Computed values

We ran DD-RSH-CAM on an antimony atom occupying a titanium lattice site (Sb_Ti) in rutile titania (remark: this method missed its lab check on levels) and found that its luminescence band width at 300 K for capture of a hole by the defect with charge 0 is 0.69 eV. We ran DD-RSH-CAM on a phosphorus atom occupying a boron lattice site (P_B) in h-boron nitride [P6₃/mmc] and found that its PL FWHM (300 K, electron capture, initial charge +1) is 0.82 eV. When a lithium atom occupying a gallium lattice site (Li_Ga) in wurtzite gallium(III) nitride is calculated with HSE06, the PL FWHM (300 K, electron capture, initial charge -1) is 0.51 eV.